compound & space group & system & functional & remark & energy of the highest-frequency phonon mode [meV] \\
\hline
tetragonal Pd$_2$Si & #139 & - & r2SCAN & - & 47 \\
zinc-blende BeS & - & positive charge carriers (holes) & PBEsol on HSE06 bands with spin–orbit coupling & The power factor isn't converged with the carriers' mesh of wavevectors & 83 \\
low-temperature covellite (CuS) & - & - & r2SCAN & - & 56 \\
cubic YbPdH$_3$ & #221 & - & PBEsol with spin–orbit coupling & - & 180 \\
Zn4Se3S & P-43m & holes & PBEsol on HSE06 bands with spin–orbit coupling & - & 37 \\
TiSi & Cmcm & - & r2SCAN & - & 59 \\
hexagonal HfPdGa & #190 & - & r2SCAN & - & 29 \\
cubic ZrCu$_4$Ag & #216 & - & r2SCAN & - & 40 \\